Calculated properties

## Σ11 (441)/(-2-25)[1-10] asymmetric tilt grain boundary in fcc Rh
r2SCAN results
remark: this method missed its lab check; a lower structure may exist; may depend on the cell's size
grain boundary energy (γgb): 1.183 J m-2
interfacial excess volume per unit area: 0.22 Å